Task: estimate the SCAN result for orthorhombic TiMoSi₄C₆ [Pmm2, No. 25].
Answer: average DOS within approximately ±0.4 eV of the Fermi level 0.224 states/eV per atom

Task: estimate the optB88-vdW result for monoclinic BaSrF₂ [C2/m, No. 12].
Answer: average DOS within approximately ±0.4 eV of the Fermi level 0.362 states/eV per atom